Simulation summary

TiN in Fm-3m, B step (close-packed, with a triangular microfacet) on the N-ended (111) surface, unreconstructed, one layer high, from the vicinal (331) surface with terraces 6.0 Å wide, lowest-energy edge termination in PBEsol at midway chemical potentials, whose least coordinated atom is N with 3 neighbours, with 0.67 fewer N atoms per period than the crystal and its terraces would have by LDA on rescaled PBEsol geometries (remark: such dipoles came out smaller than the few measured ones) → dipole moment per step-edge period μ_step (positive for a work function decrease) 1.406 D